## Ge3Si [P63mc], (10-10) surface, 10.3 Å film, hydrogen-capped
DFT (LDA) results
calculated smallest direct gap: 0.785 eV

## Cu6As2P3Br3 [R3], neutral As vacancy (site 1 of 2), 28-atom cell
DFT (PBE) results
remark: doubtful: the moment doesn't fit the electron count, so bands are partly filled on this k-mesh
net spin moment of the cell: 0.839 μB
largest spin moment on one atom: 0.043 μB